DFT results

one-shot HSE06 on r2SCAN+rVV10 orbitals and geometries gives a free-standing (210) film of 4 cation layers cut from brookite (Pbca) TiO2 (indexed on a 9.2 × 5.4 × 5.1 Å cell, with 4 HF taken up on each face per 73 Å² cell) (remark: not checked against measurements; these methods wrongly put other TiO2 phases below rutile) a ΔE vs. bulk rutile (P42/mnm) + free HF at 0 K of -178.8 meV per cation and an E_rel of the parent bulk (ref. bulk rutile, P42/mnm) of -42.7 meV per cation.